Relaxed structures from a DFT study of P on Si's site near the interface of SiO2 on the polar faces of 4H-SiC

They can include metastable forms and reference structures, such as a clean host or a free molecule. Learned potentials proposed many of the starting structures, and made any amorphous part.

A periodic cell (C91H8O63PSi119, net moment 1 μB), relaxed in r2SCAN:
282
Lattice="11.0972 0 0 -0.4268 11.089 0 -0.8096 0.6209 25.9901" pbc="T T T"
C 4.064 4.646 0.493
C 4.929 1.637 0.637
C 3.176 7.63 0.619
C 7.961 1.04 0.716
C 1.882 2.389 0.746
C 0.959 5.308 0.725
C 6.219 6.877 0.707
C 8.266 8.972 0.708
C 2.314 10.565 0.747
C 10.843 0.11 0.752
C 10.004 3.065 0.774
C 7.027 3.892 0.777
C 9.153 6.1 0.833
C 0.185 8.293 0.798
C 5.301 9.815 0.774
Si 3.624 2.902 1.227
Si 2.759 5.86 1.174
Si 6.59 2.17 1.345
Si 5.731 5.127 1.305
P 7.844 7.333 1.341
Si 4.875 8.089 1.343
Si 1.902 8.823 1.338
Si 7.026 10.322 1.277
Si 1.456 0.667 1.373
Si 0.601 3.579 1.38
Si 8.725 4.31 1.401
Si -0.219 6.599 1.447
Si 9.992 9.504 1.383
Si 4.029 11.047 1.356
Si 9.629 1.364 1.488
C 2.751 5.842 3.122
C 6.592 2.145 3.226
C 3.62 2.899 3.156
C 5.729 5.109 3.192
C 7.875 7.314 3.161
C 4.876 8.072 3.213
C 1.908 8.804 3.224
C 7.033 10.308 3.184
C 4.032 11.037 3.23
C 1.467 0.665 3.252
C 9.598 1.387 3.321
C 0.62 3.606 3.255
C 8.738 4.348 3.26
C -0.218 6.57 3.286
C 10.002 9.52 3.254
Si 5.313 3.38 3.839
Si 2.339 4.125 3.817
Si 7.438 5.57 3.844
Si 4.445 6.34 3.809
Si 1.503 7.071 3.849
Si 6.574 8.586 3.818
Si 6.168 0.422 3.855
Si 3.185 1.176 3.85
Si 0.208 1.893 3.909
Si 8.294 2.623 3.888
Si 10.45 4.839 3.886
Si 9.601 7.803 3.877
Si 3.61 9.309 3.861
Si 0.625 10.023 3.878
Si 8.724 10.753 3.885
C 6.174 0.41 5.748
C 5.316 3.374 5.739
C 2.347 4.118 5.729
C 7.448 5.597 5.731
C 4.457 6.336 5.718
C 1.496 7.068 5.743
C 6.601 8.551 5.717
C 3.187 1.166 5.754
C 0.204 1.89 5.787
C 8.3 2.626 5.766
C 10.447 4.843 5.763
C 9.581 7.8 5.755
C 3.611 9.297 5.755
C 0.625 10.023 5.77
C 8.728 10.749 5.769
Si 1.485 0.663 6.4
Si 9.582 1.39 6.382
Si 6.589 2.131 6.376
Si 3.616 2.886 6.384
Si 0.644 3.622 6.377
Si 8.732 4.356 6.367
Si 5.732 5.106 6.354
Si 2.766 5.838 6.378
Si -0.213 6.572 6.366
Si 7.868 7.321 6.362
Si 4.889 8.059 6.362
Si 1.911 8.792 6.388
Si 10.013 9.527 6.393
Si 7.02 10.271 6.386
Si 4.04 11.02 6.387
C 8.733 4.356 8.245
C 5.731 5.109 8.24
C -0.211 6.58 8.243
C 7.865 7.33 8.237
C 1.482 0.667 8.291
C 9.58 1.388 8.256
C 6.584 2.123 8.259
C 3.616 2.883 8.285
C 0.647 3.625 8.257
C 2.763 5.839 8.277
C 4.891 8.061 8.26
C 1.91 8.794 8.279
C 10.014 9.532 8.279
C 7.018 10.274 8.281
C 4.037 11.018 8.285
Si 6.995 3.855 8.838
Si 9.165 6.111 8.829
Si 7.877 0.914 8.914
Si 4.885 1.649 8.94
Si 1.912 2.398 8.926
Si 10.042 3.104 8.851
Si 4.037 4.606 8.918
Si 1.056 5.344 8.909
Si 6.167 6.829 8.889
Si 3.193 7.563 8.915
Si 0.201 8.299 8.902
Si 8.3 9.044 8.905
Si 5.312 9.781 8.92
Si 2.335 10.52 8.917
Si -0.661 11.263 8.909
C 10.053 3.094 10.713
C 6.987 3.847 10.691
C 9.164 6.117 10.679
C 7.88 0.92 10.827
C 1.91 2.407 10.834
C 4.041 4.607 10.827
C 1.054 5.341 10.822
C 6.169 6.828 10.788
C 3.196 7.566 10.824
C 0.196 8.294 10.794
C 8.298 9.044 10.801
C 5.312 9.781 10.827
C 2.329 10.522 10.807
C -0.665 11.272 10.802
C 4.883 1.648 10.87
Si 8.734 4.353 11.11
Si 1.474 0.673 11.416
Si 5.773 5.091 11.396
Si -0.255 6.559 11.404
Si 7.884 7.298 11.396
Si 1.899 8.797 11.425
Si 10.016 9.541 11.404
Si 7.023 10.277 11.446
Si 9.589 1.423 11.457
Si 6.608 2.161 11.455
Si 3.603 2.899 11.504
Si 0.606 3.62 11.461
Si 2.767 5.842 11.459
Si 4.904 8.058 11.469
Si 4.024 10.995 11.483
C 8.741 4.337 12.835
C 1.479 0.674 13.275
C 5.817 5.077 13.279
C -0.283 6.532 13.308
C 7.903 7.269 13.295
C 1.88 8.794 13.301
C 10.019 9.556 13.275
C 7.022 10.277 13.337
C 9.586 1.45 13.438
C 6.622 2.174 13.391
C 0.567 3.624 13.418
C 2.785 5.856 13.368
C 4.921 8.052 13.415
C 4.022 10.977 13.407
C 3.585 2.918 13.47
Si 7.638 5.436 13.81
Si 8.357 2.876 13.893
Si 10.197 4.791 13.863
Si 4.556 6.296 13.933
Si 1.423 7.07 13.906
Si 9.598 7.813 13.86
Si 0.62 10.043 13.897
Si 8.731 10.776 13.94
Si 6.17 0.426 13.973
Si 3.166 1.144 13.97
Si 0.227 1.871 14.002
Si 5.35 3.409 13.971
Si 6.664 8.525 13.975
Si 3.558 9.213 14.041
Si 2.249 4.192 14.051
C 8.721 4.404 15.161
H 1.263 7.144 15.354
O 9.54 7.947 15.493
O 0.675 10.211 15.545
O 6.053 0.435 15.591
O 2.962 1.026 15.604
O 5.511 3.619 15.606
O 4.79 6.159 15.565
O 6.99 8.565 15.61
O 8.736 10.521 15.575
O 0.431 1.658 15.666
O 1.996 4.476 15.671
O 3.329 8.94 15.661
Si 8.489 9.01 16.143
Si 1.535 0.545 16.232
H 8.701 4.445 16.247
Si 5.186 4.908 16.531
H 10.393 1.742 17.104
Si 2.4 5.127 17.108
O 2.444 6.744 17.109
Si 3.081 8.241 17.12
Si 6.216 0.747 17.153
O 7.439 1.788 17.323
O 3.881 4.562 17.423
O 6.276 5.277 17.662
O 8.758 8.962 17.712
O 4.878 1.448 17.762
O 4.545 8.173 17.793
O 1.229 11.505 17.835
O 6.081 10.404 17.872
O 10.006 1.522 17.963
O 2.094 9.103 18.075
O 1.499 4.576 18.336
Si 8.598 2.152 18.39
O 8.723 3.774 18.526
Si 5.581 9.064 18.64
O 8.954 6.482 18.705
Si 8.394 7.988 18.945
Si 1.482 10.325 18.945
O 6.782 8.065 19.053
Si 4.556 2.212 19.159
O 2.994 2.602 19.301
Si 5.883 5.036 19.258
O 5.493 3.479 19.422
Si 8.702 5.078 19.489
Si 1.879 3.703 19.664
H 4.83 5.929 19.73
O 0.065 10.019 19.652
O 8.145 1.454 19.782
O 4.854 9.55 19.985
O 7.227 5.234 20.142
O 0.524 2.996 20.206
O 2.507 10.665 20.177
O 4.969 1.161 20.309
O 9.051 8.587 20.282
O 9.799 4.871 20.653
Si 4.06 10.759 20.679
Si 10.092 9.698 20.818
O 2.422 4.661 20.886
Si 8.661 1.168 21.28
Si -0.522 3.603 21.301
O 9.248 10.99 21.31
O 9.513 2.478 21.732
O 1.022 6.697 21.767
O -0.23 9.041 22.082
O 7.349 0.925 22.222
Si 1.639 5.252 22.184
O 4.526 10.652 22.231
O 0.402 4.218 22.508
Si 0.183 7.652 22.769
Si 5.619 11.519 23.074
O 9.935 6.841 23.23
O 2.531 5.52 23.51
O 5.21 1.562 23.833
O 1.149 7.923 24.047
O 8.816 4.486 24.098
O 4.119 3.706 24.212
O 6.688 8.243 24.242
O 9.756 2.045 24.318
O 5.084 5.996 24.311
O 3.95 8.196 24.292
O 2.388 10.125 24.322
O 8.705 10.378 24.347
O 6.161 10.652 24.32
O -0.006 11.245 24.322
O 2.613 1.594 24.357
Si 9.566 5.901 24.485
Si 3.679 5.178 24.606
Si 4.069 2.21 24.747
Si 5.338 7.516 24.801
Si 2.442 8.573 24.769
Si 7.317 9.659 24.818
Si 1.496 11.327 24.896
Si 9.633 11.639 24.885
Si 8.784 3.139 25.039
O 7.429 2.162 25.309
O -0.114 5.695 25.284
O 8.511 6.777 25.388
H 0.992 3.021 25.641
H 6.252 4.499 25.672
H -0.646 8.866 25.693
H 4.455 10.449 25.672

A periodic cell (C91H8O63PSi119, charge +1), relaxed in r2SCAN:
282
Lattice="11.0972 0 0 -0.4268 11.089 0 -0.8096 0.6209 25.9901" pbc="T T T"
O 8.499 6.558 0.294
C 4.137 4.641 0.503
C 9.617 5.7 0.454
C 4.972 1.653 0.63
C 3.171 7.625 0.629
C 10.874 0.053 0.746
C 7.989 1.053 0.736
C 1.135 5.212 0.742
C 6.111 6.954 0.712
C 8.214 9.066 0.711
C 2.334 10.545 0.744
C 1.95 2.339 0.752
C 10.121 2.926 0.793
C 7.125 3.922 0.75
C 0.185 8.246 0.778
C 5.296 9.845 0.78
Si 3.673 2.896 1.231
Si 2.842 5.835 1.186
Si 6.633 2.202 1.336
Si 8.883 4.198 1.333
Si 5.799 5.134 1.283
P 7.696 7.476 1.292
Si 4.819 8.142 1.349
Si 1.898 8.813 1.336
Si 7.002 10.386 1.282
Si 1.485 0.634 1.372
Si 0.69 3.517 1.4
Si -0.077 6.5 1.367
Si 10.001 9.463 1.373
Si 4.037 11.068 1.354
Si 9.679 1.296 1.5
C 2.788 5.837 3.125
C 7.891 7.316 3.082
C 1.487 0.656 3.249
C 6.62 2.157 3.219
C 3.649 2.896 3.155
C 8.787 4.342 3.206
C 5.757 5.113 3.17
C -0.196 6.545 3.225
C 4.88 8.083 3.215
C 1.916 8.799 3.218
C 10.014 9.511 3.239
C 7.041 10.323 3.185
C 4.048 11.042 3.231
C 9.627 1.365 3.327
C 0.658 3.585 3.264
Si 5.334 3.384 3.836
Si 2.373 4.117 3.825
Si 7.47 5.565 3.792
Si 4.474 6.341 3.823
Si 1.521 7.063 3.836
Si 9.623 7.79 3.829
Si 6.584 8.594 3.814
Si 6.179 0.441 3.861
Si 3.201 1.179 3.855
Si 0.234 1.878 3.924
Si 8.328 2.622 3.872
Si 10.483 4.825 3.872
Si 3.611 9.317 3.868
Si 0.637 10.02 3.875
Si 8.741 10.742 3.899
C 6.185 0.416 5.745
C 8.319 2.629 5.749
C 5.335 3.38 5.73
C 2.366 4.12 5.728
C 10.468 4.841 5.746
C 7.471 5.598 5.688
C 4.475 6.34 5.716
C 1.509 7.067 5.727
C 9.596 7.792 5.715
C 6.615 8.555 5.702
C 3.2 1.171 5.753
C 0.22 1.888 5.79
C 3.622 9.304 5.753
C 0.636 10.022 5.762
C 8.74 10.746 5.769
Si 5.754 5.11 6.344
Si 7.886 7.319 6.34
Si 1.499 0.662 6.404
Si 9.597 1.391 6.383
Si 6.606 2.137 6.373
Si 3.634 2.89 6.386
Si 0.661 3.621 6.377
Si 8.752 4.358 6.353
Si 2.781 5.839 6.377
Si -0.2 6.569 6.354
Si 4.901 8.063 6.362
Si 1.921 8.792 6.386
Si 10.025 9.521 6.384
Si 7.032 10.275 6.388
Si 4.052 11.026 6.393
C 9.591 1.388 8.249
C 0.66 3.626 8.25
C 8.746 4.357 8.228
C 5.748 5.111 8.225
C -0.199 6.581 8.228
C 7.879 7.329 8.214
C 1.494 0.666 8.287
C 6.598 2.126 8.251
C 3.631 2.884 8.279
C 2.776 5.841 8.269
C 4.905 8.064 8.252
C 1.922 8.794 8.271
C 10.025 9.527 8.265
C 7.027 10.275 8.274
C 4.05 11.02 8.282
Si 10.053 3.105 8.846
Si 7.01 3.857 8.833
Si 9.177 6.112 8.819
Si 7.888 0.915 8.914
Si 4.899 1.651 8.941
Si 1.925 2.399 8.925
Si 4.051 4.608 8.913
Si 1.067 5.345 8.906
Si 6.181 6.83 8.882
Si 3.204 7.565 8.914
Si 0.212 8.297 8.897
Si 8.31 9.042 8.897
Si 5.323 9.783 8.922
Si 2.346 10.52 8.917
Si -0.65 11.262 8.904
C 10.062 3.095 10.705
C 6.997 3.848 10.682
C 9.173 6.119 10.666
C 7.889 0.92 10.821
C 1.919 2.408 10.828
C 4.051 4.609 10.819
C 1.063 5.343 10.813
C 6.179 6.829 10.778
C 3.206 7.567 10.817
C 0.205 8.294 10.785
C 8.306 9.044 10.791
C 5.321 9.783 10.823
C 2.339 10.523 10.802
C -0.657 11.272 10.793
C 4.892 1.649 10.866
Si 8.744 4.354 11.106
Si 1.483 0.673 11.414
Si 5.783 5.092 11.393
Si -0.247 6.56 11.399
Si 7.893 7.298 11.391
Si 1.907 8.798 11.423
Si 10.024 9.541 11.399
Si 7.03 10.279 11.446
Si 9.598 1.424 11.454
Si 6.617 2.163 11.454
Si 3.612 2.9 11.505
Si 0.614 3.621 11.459
Si 2.776 5.843 11.457
Si 4.913 8.059 11.468
Si 4.032 10.997 11.486
C 8.748 4.339 12.829
C 1.484 0.676 13.271
C 5.824 5.08 13.273
C -0.277 6.533 13.3
C 7.909 7.271 13.287
C 1.885 8.795 13.296
C 10.023 9.558 13.267
C 7.026 10.281 13.336
C 9.592 1.452 13.43
C 6.628 2.177 13.385
C 0.573 3.624 13.411
C 2.791 5.857 13.362
C 4.927 8.054 13.411
C 4.026 10.979 13.407
C 3.591 2.918 13.469
Si 7.645 5.438 13.806
Si 8.364 2.879 13.887
Si 10.204 4.793 13.858
Si 4.562 6.297 13.932
Si 1.428 7.071 13.902
Si 9.604 7.815 13.855
Si 0.624 10.043 13.893
Si 8.737 10.778 13.936
Si 6.173 0.432 13.976
Si 3.168 1.144 13.977
Si 0.232 1.872 14
Si 5.356 3.412 13.97
Si 6.67 8.527 13.973
Si 3.562 9.215 14.041
Si 2.254 4.194 14.051
C 8.728 4.406 15.155
H 1.266 7.143 15.349
O 9.546 7.949 15.486
O 0.67 10.208 15.54
O 6.04 0.461 15.592
O 2.953 1.02 15.61
O 5.517 3.623 15.602
O 4.794 6.16 15.562
O 6.997 8.568 15.606
O 8.744 10.524 15.569
O 0.428 1.657 15.662
O 1.994 4.478 15.667
O 3.325 8.943 15.659
Si 8.497 9.013 16.141
Si 1.524 0.539 16.238
H 8.709 4.448 16.241
Si 5.186 4.91 16.532
H 10.381 1.758 17.095
Si 2.399 5.129 17.107
O 2.448 6.745 17.099
Si 3.067 8.247 17.12
Si 6.195 0.774 17.157
O 7.416 1.82 17.324
O 3.879 4.558 17.418
O 6.275 5.284 17.662
O 8.771 8.965 17.708
O 4.856 1.471 17.776
O 4.524 8.2 17.805
O 1.192 11.491 17.845
O 9.987 1.529 17.949
O 6.067 10.427 17.864
O 2.06 9.093 18.07
O 1.493 4.591 18.337
Si 8.585 2.165 18.387
O 8.727 3.782 18.552
Si 5.578 9.083 18.635
O 8.961 6.488 18.715
Si 8.388 7.992 18.938
O 6.776 8.071 19.022
Si 1.462 10.311 18.957
Si 4.545 2.241 19.177
Si 5.883 5.053 19.259
O 2.993 2.658 19.36
O 5.502 3.494 19.432
Si 8.701 5.091 19.51
Si 1.853 3.748 19.687
H 4.822 5.942 19.724
O 0.08 9.983 19.729
O 8.134 1.445 19.769
O 4.881 9.573 19.998
O 7.222 5.26 20.148
O 0.504 3.016 20.218
O 2.512 10.666 20.16
O 4.96 1.181 20.322
O 9.016 8.595 20.287
O 9.784 4.885 20.692
Si 4.057 10.773 20.669
O 2.329 4.751 20.909
Si 10.058 9.682 20.856
Si 8.646 1.168 21.266
Si -0.544 3.6 21.32
O 9.238 10.998 21.322
O 9.477 2.483 21.734
O 0.794 6.66 21.928
O 7.336 0.922 22.209
Si 1.554 5.261 22.247
O -0.375 9.014 22.182
O 4.493 10.67 22.235
O 0.374 4.161 22.562
Si 0.03 7.661 22.936
Si 5.599 11.539 23.047
O 2.518 5.561 23.526
O 9.799 6.96 23.629
O 5.228 1.607 23.815
O 1.093 7.961 24.129
O 4.09 3.722 24.2
O 8.83 4.482 24.206
O 6.673 8.268 24.233
O 9.784 2 24.292
O 5.102 6.007 24.337
O 3.917 8.174 24.253
O 2.421 10.125 24.332
O 6.131 10.682 24.312
O 0.016 11.201 24.322
O 2.627 1.591 24.368
O 8.701 10.354 24.353
Si 3.682 5.198 24.597
Si 4.08 2.227 24.732
Si 9.617 5.822 24.776
Si 5.314 7.545 24.787
Si 2.433 8.573 24.772
Si 7.282 9.696 24.803
Si 1.516 11.319 24.891
Si 9.653 11.6 24.872
Si 8.84 3.078 25.055
O 7.473 2.124 25.331
O 0.063 5.539 25.307
H 1.038 2.992 25.649
H 6.313 4.513 25.645
H -0.63 8.859 25.673
H 4.454 10.471 25.678

A periodic cell (C91H8O63PSi119, charge +1), relaxed in r2SCAN:
282
Lattice="11.0972 0 0 -0.4268 11.089 0 -0.8096 0.6209 25.9901" pbc="T T T"
C 4.064 4.644 0.499
C 4.93 1.631 0.638
C 3.183 7.617 0.62
C 7.966 1.027 0.719
C 1.883 2.383 0.746
C 0.953 5.302 0.719
C 6.22 6.87 0.706
C 8.268 8.962 0.705
C 2.317 10.557 0.745
C 10.842 0.107 0.753
C 10.007 3.06 0.776
C 7.034 3.879 0.766
C 9.154 6.096 0.819
C 0.192 8.287 0.789
C 5.302 9.813 0.769
Si 3.626 2.895 1.23
Si 2.749 5.851 1.169
Si 6.593 2.16 1.341
Si 5.741 5.109 1.295
P 7.852 7.322 1.345
Si 4.875 8.094 1.332
Si 1.907 8.819 1.338
Si 7.021 10.319 1.266
Si 1.461 0.659 1.372
Si 0.603 3.576 1.378
Si 8.726 4.303 1.396
Si -0.217 6.597 1.44
Si 10.003 9.495 1.376
Si 4.029 11.043 1.355
Si 9.631 1.365 1.488
C 2.75 5.839 3.117
C 1.469 0.665 3.249
C 6.596 2.146 3.224
C 3.62 2.895 3.154
C 5.728 5.106 3.183
C 7.877 7.313 3.157
C 4.879 8.066 3.205
C 1.908 8.801 3.222
C 10.003 9.518 3.247
C 7.037 10.308 3.176
C 4.035 11.032 3.231
C 9.603 1.385 3.319
C 0.619 3.605 3.252
C 8.737 4.349 3.256
C -0.218 6.568 3.281
Si 5.308 3.377 3.84
Si 2.341 4.12 3.82
Si 7.434 5.572 3.843
Si 4.446 6.335 3.821
Si 6.58 8.58 3.824
Si 6.168 0.427 3.858
Si 3.185 1.175 3.854
Si 0.212 1.892 3.917
Si 8.298 2.623 3.89
Si 10.45 4.837 3.891
Si 1.503 7.07 3.852
Si 9.601 7.806 3.877
Si 3.605 9.306 3.863
Si 0.626 10.026 3.878
Si 8.729 10.751 3.894
C 6.172 0.412 5.745
C 5.315 3.377 5.735
C 2.344 4.122 5.727
C 7.445 5.6 5.724
C 4.454 6.339 5.718
C 1.494 7.07 5.741
C 6.597 8.557 5.714
C 3.186 1.169 5.752
C 0.202 1.894 5.787
C 8.298 2.629 5.763
C 10.445 4.846 5.762
C 9.579 7.803 5.75
C 3.61 9.3 5.751
C 0.623 10.026 5.766
C 8.726 10.752 5.768
Si 1.483 0.666 6.405
Si 9.581 1.393 6.388
Si 6.587 2.134 6.379
Si 3.614 2.889 6.388
Si 0.642 3.624 6.383
Si 8.731 4.358 6.37
Si 5.729 5.108 6.358
Si 2.763 5.84 6.383
Si -0.215 6.574 6.37
Si 7.866 7.324 6.362
Si 4.886 8.062 6.368
Si 1.909 8.795 6.391
Si 10.012 9.53 6.396
Si 7.019 10.275 6.392
Si 4.038 11.023 6.391
C 8.731 4.358 8.242
C 5.73 5.111 8.236
C -0.212 6.582 8.241
C 7.864 7.331 8.231
C 1.481 0.669 8.289
C 9.578 1.39 8.255
C 6.583 2.125 8.256
C 3.615 2.885 8.281
C 0.646 3.627 8.256
C 2.761 5.841 8.276
C 4.89 8.063 8.258
C 1.909 8.796 8.276
C 10.013 9.533 8.275
C 7.016 10.277 8.279
C 4.037 11.02 8.283
Si 6.994 3.857 8.841
Si 9.164 6.113 8.83
Si 7.876 0.916 8.919
Si 4.884 1.651 8.943
Si 1.911 2.401 8.929
Si 10.04 3.106 8.854
Si 4.036 4.607 8.92
Si 1.054 5.346 8.914
Si 6.166 6.83 8.892
Si 3.191 7.565 8.919
Si 0.2 8.3 8.905
Si 8.299 9.045 8.906
Si 5.311 9.783 8.924
Si 2.333 10.522 8.92
Si -0.662 11.265 8.912
C 10.052 3.095 10.712
C 6.986 3.848 10.689
C 9.163 6.12 10.676
C 7.879 0.921 10.826
C 1.909 2.409 10.831
C 4.04 4.609 10.824
C 1.052 5.343 10.821
C 6.168 6.829 10.786
C 3.195 7.568 10.822
C 0.195 8.296 10.792
C 8.297 9.045 10.798
C 5.311 9.783 10.826
C 2.329 10.524 10.805
C -0.667 11.274 10.8
C 4.881 1.65 10.868
Si 8.733 4.355 11.112
Si 1.474 0.675 11.418
Si 5.773 5.092 11.398
Si -0.256 6.562 11.407
Si 7.883 7.299 11.398
Si 1.898 8.799 11.428
Si 10.015 9.543 11.406
Si 7.021 10.279 11.449
Si 9.588 1.426 11.461
Si 6.607 2.163 11.459
Si 3.602 2.901 11.507
Si 0.605 3.622 11.464
Si 2.766 5.844 11.463
Si 4.903 8.06 11.472
Si 4.023 10.998 11.487
C 8.74 4.339 12.835
C 1.478 0.677 13.273
C 5.816 5.08 13.278
C -0.284 6.534 13.307
C 7.901 7.271 13.294
C 1.879 8.796 13.301
C 10.017 9.559 13.274
C 7.022 10.28 13.336
C 9.585 1.453 13.437
C 6.621 2.176 13.39
C 0.566 3.626 13.416
C 2.784 5.858 13.367
C 4.92 8.054 13.413
C 4.021 10.98 13.407
C 3.584 2.92 13.467
Si 7.637 5.438 13.811
Si 8.356 2.879 13.894
Si 10.196 4.793 13.864
Si 4.555 6.298 13.935
Si 1.422 7.073 13.908
Si 9.597 7.816 13.862
Si 0.619 10.045 13.898
Si 8.73 10.778 13.942
Si 6.169 0.428 13.975
Si 3.165 1.147 13.972
Si 0.227 1.874 14.004
Si 5.349 3.412 13.973
Si 6.663 8.527 13.977
Si 3.557 9.215 14.043
Si 2.248 4.195 14.053
C 8.72 4.407 15.161
H 1.261 7.146 15.355
O 9.539 7.95 15.492
O 0.674 10.214 15.544
O 6.053 0.438 15.591
O 2.961 1.029 15.603
O 5.511 3.621 15.605
O 4.791 6.16 15.565
O 6.989 8.568 15.61
O 8.735 10.524 15.574
O 0.431 1.661 15.665
O 1.994 4.479 15.67
O 3.328 8.94 15.66
Si 8.488 9.014 16.145
Si 1.534 0.548 16.233
H 8.7 4.448 16.247
Si 5.185 4.91 16.533
H 10.397 1.746 17.112
Si 2.399 5.129 17.109
O 2.443 6.745 17.107
Si 3.08 8.242 17.122
Si 6.216 0.748 17.155
O 7.438 1.791 17.323
O 3.879 4.562 17.422
O 6.276 5.278 17.663
O 8.759 8.966 17.713
O 4.878 1.448 17.764
O 4.543 8.177 17.796
O 1.228 11.509 17.835
O 6.081 10.406 17.873
O 10.005 1.521 17.968
O 2.091 9.105 18.073
O 1.499 4.576 18.338
Si 8.598 2.155 18.39
O 8.726 3.776 18.528
Si 5.582 9.065 18.641
O 8.956 6.486 18.707
Si 8.394 7.991 18.946
Si 1.482 10.328 18.944
O 6.782 8.066 19.054
Si 4.557 2.215 19.161
O 2.994 2.6 19.305
Si 5.883 5.04 19.258
O 5.492 3.483 19.425
Si 8.701 5.082 19.488
Si 1.879 3.701 19.662
H 4.83 5.934 19.731
O 0.067 10.024 19.655
O 8.145 1.456 19.784
O 4.86 9.553 19.991
O 7.227 5.237 20.143
O 0.523 2.998 20.21
O 2.507 10.667 20.176
O 4.972 1.165 20.314
O 9.05 8.592 20.285
O 9.796 4.876 20.657
Si 4.06 10.762 20.674
Si 10.091 9.703 20.815
O 2.422 4.658 20.889
Si 8.664 1.171 21.278
Si -0.525 3.606 21.299
O 9.252 10.994 21.321
O 9.511 2.481 21.74
O 1.029 6.703 21.766
O -0.233 9.047 22.087
O 7.356 0.925 22.23
Si 1.636 5.252 22.177
O 4.519 10.657 22.234
O 0.396 4.225 22.512
Si 0.181 7.655 22.76
Si 5.621 11.517 23.065
O 9.937 6.837 23.225
O 2.526 5.524 23.512
O 5.225 1.561 23.846
O 8.804 4.482 24.108
O 1.139 7.919 24.054
O 4.108 3.701 24.221
O 6.695 8.23 24.249
O 9.77 2.045 24.32
O 5.087 5.984 24.323
O 3.952 8.184 24.29
O 2.395 10.115 24.33
O 6.157 10.642 24.317
O -0.003 11.235 24.328
O 2.617 1.585 24.359
O 8.708 10.373 24.356
Si 9.568 5.895 24.472
Si 3.673 5.176 24.598
Si 4.072 2.203 24.741
Si 5.34 7.508 24.793
Si 2.442 8.56 24.759
Si 7.316 9.655 24.808
Si 1.5 11.318 24.89
Si 9.635 11.636 24.879
Si 8.791 3.131 25.035
O 7.445 2.137 25.318
O -0.117 5.681 25.284
O 8.519 6.778 25.382
H 0.994 3.014 25.64
H 6.256 4.488 25.662
H -0.635 8.861 25.684
H 4.457 10.445 25.667
